Calculated properties

At the r2SCAN with HSE06 band edges level, a vacancy on the phosphorus sublattice (VP) in Ca3Si8P14 [P21/c, No. 14] (Wyckoff 4e, fractional coordinates (0.16, 0.55, 0.87), defect formation energy minimized over allowed chemical potentials) (remark: further charges may be stable) shows a ΔH_f (E_F = E_VBM + E_g/2) of 1.52 eV.